Calculated properties

tetragonal NiCo$_3$Fe$_4$ (I4/mmm) was studied in r2SCAN meta-GGA, where its net moment equals 2.28 μB/atom.
Within rev-vdW-DF2, trigonal Pt$_2$VSe$_3$Te$_3$ (P31m) is found to have a volume of 23.1 Å³/atom.
tetragonal Zr$_2$GeSiO$_8$ (I-4) was studied in DFT (PBEsol), where its volume equals 10.1 Å³/atom.
Within HSE06 hybrid DFT, tetragonal Au$_5$VAs (P4/mmm) (in the VPd$_5$As lattice) is found to have a computed band gap of 0.00 eV.
Within BEEF-vdW, purple plague (gold dialuminide) (Fm-3m) (+2% biaxial strain in (111), no Poisson relaxation) is found to have a density of states within about 0.2 eV of the Fermi level of 0.318 states/eV per atom, a mean Fermi velocity of 10.71 10⁵ m/s, an energy relative to the unstrained cell of 9.462 meV/atom and a mean in-plane stress, positive in tension of 3.984 GPa.
Within revTPSS, orthorhombic SnHgLi$_2$S$_2$Se$_2$ (Fmm2) is found to have a volume of 24.7 Å³/atom.
monoclinic Bi$_2$Hg$_3$S$_2$Cl$_8$ (C2/m) ((100) biaxial strain, ε = -0.8%) was studied in rev-vdW-DF2, where its energy relative to the unstrained cell equals 0.685 meV/atom and its mean in-plane stress, positive in tension equals -0.382 GPa.
Within DFT (PBEsol), scheelite-type yttrium vanadate (remark: doubtful) is found to have a mean electron mass of 2.96 m_e.